Calculated properties

Q: What does r²SCAN give for Sc4RhAu3 [Pmmm]?
A: The elastic constant C11 is 161 GPa, the elastic constant C12 is 103 GPa, the elastic constant C13 is 105 GPa, the elastic constant C22 is 181 GPa, the elastic constant C23 is 81.0 GPa and the elastic constant C33 is 182 GPa.

Q: What does r2SCAN+U give for Cs3NaPu2Cl9 [P-3m1]?
A: The chlorine 3p occupation number per atom is 5.5 and the occupied Cl 3p band center relative to the Fermi level is -5.21 eV.

Q: What does r²SCAN give for ZnAu2F12 [C2/c]?
A: The G-modulus is 15.9 GPa, the Young's modulus E is 40.5 GPa, the Poisson's ratio is 0.28, the density ρ is 5.82 g/cc, the K is 29.1 GPa and the universal elastic anisotropy index is 0.43.

Q: What does r²SCAN give for TbCd3 [Cmcm]?
A: The orbital-resolved DOS at EF for Tb 5d (eV⁻¹ per Tb atom) is 1.08 and the orbital-resolved DOS at EF for Cd 4d (eV⁻¹ per Cd atom) is 0.010.